DFT results

## Cu2MgSnTe4 (I-42m)
DFT (r2SCAN) results
max. principal κ_L (300 K, BTE, r2SCAN): 6.37 W m-1 K-1